First-principles data

## P42/nmc HfO2(001) on P42/mnm SnO2(100)
r2SCAN+rVV10 with HSE06 band edges results
valence band lineup (HfO2 measured from SnO2): -0.191 eV
conduction band lineup (HfO2 measured from SnO2): 3.26 eV

## cubic CaS(100) contacted by cubic Ni(100)
r2SCAN+rVV10 with HSE06 band edges results
remark: this method failed a lab check: a barrier's change between two metals on one substrate
E_c − E_F at the interface: 0.230 eV
E_F − E_v at the interface: 3.17 eV